With PBEsol+DMFT, we obtain for CoPtAl<sub>2</sub> (space group P4/mmm) a largest lasting magnetic moment of any d shell in the paramagnetic regime of 0.199 μB, a largest instantaneous d-electron local moment of 1.355 μB and a QP mass enhancement of 1.323. With PBEsol+DMFT, we obtain for a Ga atom occupying a Si lattice site (GaSi) in TiMnRuSi (space group F-43m) (1 in 8) a largest lasting magnetic moment of any d shell in the paramagnetic regime of 1.018 μB and a largest instantaneous d-electron local moment of 2.107 μB. With PBEsol+DMFT, we obtain for the (0 1 0) face of orthorhombic CoSe<sub>2</sub> (8.6 Å film) a largest lasting magnetic moment of any d shell in the paramagnetic regime of 0.480 μB, a largest instantaneous d-electron local moment of 1.454 μB and a QP mass enhancement of 1.740. With PBEsol+DMFT, we obtain for a neutral vacancy on the Mn sublattice (VMn) in Na<sub>3</sub>Mn<sub>2</sub>SbO<sub>6</sub> (space group C2/m) (48-atom cell) a largest lasting magnetic moment of any d shell in the paramagnetic regime of 4.855 μB and a largest instantaneous d-electron local moment of 4.869 μB. With PBEsol+DMFT, we obtain for a Mg atom occupying a Fe lattice site (MgFe) in FeB (space group Cmcm) (1 in 12) a largest lasting magnetic moment of any d shell in the paramagnetic regime of 0.778 μB and a largest instantaneous d-electron local moment of 1.821 μB. With PBEsol+DMFT, we obtain for Fe<sub>13</sub>Si<sub>3</sub> (space group Pm-3m) a largest lasting magnetic moment of any d shell in the paramagnetic regime of 2.209 μB and a largest instantaneous d-electron local moment of 2.525 μB. With PBEsol+DMFT, we obtain for a vanadium atom occupying an Al lattice site in NiAs-type AlAs (space group P6<sub>3</sub>/mmc) (1 in 36) a largest lasting magnetic moment of any d shell in the paramagnetic regime of 2.260 μB and a largest instantaneous d-electron local moment of 2.646 μB. With PBEsol+DMFT, we obtain for the (001) surface of LaCrF6 (space group Fm-3m) (4.2 Å film) a largest lasting magnetic moment of any d shell in the paramagnetic regime of 2.918 μB and a largest instantaneous d-electron local moment of 3.001 μB.